Calculated properties

Compound  Theory  Remark  Result  measured
amorphous Ti0.8Ta0.2O2.1 on GaN  r2SCAN with hybrid band edges  a learned potential made the glass; this method missed its lab check  valence-band edge of GaN above that of Ti0.8Ta0.2O2.1 1.074 eV  -
Ba0.8Nb0.2O1.3–GaN interface  r2SCAN with hybrid band edges  a learned potential made the glass; this method missed its lab check  valence-band edge of GaN above that of Ba0.8Nb0.2O1.3 -0.06 eV  -
amorphous Al0.8P0.2O1.7 on GaN  r2SCAN with hybrid band edges  a learned potential made the glass; this method missed its lab check  valence-band edge of GaN above that of Al0.8P0.2O1.7 1.393 eV  -
P63/mmc AuSn(10-11) on a P213 RuSi(100) substrate  r2SCAN+rVV10 with HSE06 band edges  this method failed a lab check: a barrier's change between two metals on one substrate  hole injection barrier 0.23 eV  -
CaPb3 deposited on AlGaAs2(110)  r2SCAN with HSE06 band edges  this method failed its lab check  hole injection barrier 0.71 eV  -
SiO2–Si(001) interface  r2SCAN with hybrid band edges  a learned potential made the glass; this method failed its lab check  valence-band edge of Si above that of SiO2 5.29 eV; internal photoemission threshold 4.82 eV  the interface of SiO2 with Si: valence band offset = 4.5 eV (Si's edge is the higher, thermally thin gate oxide, tunnelling barrier height)
Fm-3m ErSb(100) on a Fm-3m SrPo(100) substrate  r2SCAN+rVV10 with HSE06 band edges  this method failed a lab check: a barrier's change between two metals on one substrate; 4f levels left out  hole injection barrier 0.14 eV  -
V deposited on Ga2AsP(001)  r2SCAN with HSE06 band edges  this method failed a lab check: a barrier's change between two contacts on one III–V crystal; this method failed a lab check: a barrier's change between two nitrides or other such compounds on Si or Ge  hole injection barrier 0.70 eV  -
P21/m TaSe3(10-1) on a R3m GeTe(11-20) substrate  r2SCAN+rVV10 with HSE06 band edges  this method failed a lab check: a barrier's change between two metals on one substrate  hole injection barrier -0.16 eV  -
P63/mmc La(0001) on a Pm-3m Ca3BiN(110) substrate  r2SCAN+rVV10 with HSE06 band edges  this method failed a lab check: a barrier's change between two metals on one substrate  hole injection barrier 0.58 eV  -
Nb deposited on AlSb(001)  r2SCAN with HSE06 band edges  this method failed a lab check: a barrier's change between two contacts on one III–V crystal; this method failed a lab check: a barrier's change between two nitrides or other such compounds on Si or Ge  hole injection barrier 0.56 eV  -
amorphous Al0.7Si0.3O0.37N0.86 on GaN  r2SCAN with hybrid band edges  a learned potential made the glass; this method missed its lab check  valence-band edge of GaN above that of Al0.7Si0.3O0.37N0.86 -0.119 eV  -
Al0.5Ca0.5O0.76N0.33–GaN interface  r2SCAN with hybrid band edges  a learned potential made the glass; this method missed its lab check  valence-band edge of GaN above that of Al0.5Ca0.5O0.76N0.33 -0.493 eV  -
Im-3m W(100) on a R3m GeTe(11-20) substrate  r2SCAN+rVV10 with HSE06 band edges  this method failed a lab check: a barrier's change between two metals on one substrate  hole injection barrier 0.06 eV  -
Nb2Si2O9–4H-SiC interface  r2SCAN with hybrid band edges  a learned potential made the glass; this method missed its lab check  valence-band edge of 4H-SiC above that of Nb2Si2O9 2.524 eV  -
Sc0.8Si0.2O1.6–GaN interface  r2SCAN with hybrid band edges  a learned potential made the glass; this method missed its lab check  valence-band edge of GaN above that of Sc0.8Si0.2O1.6 0.926 eV  -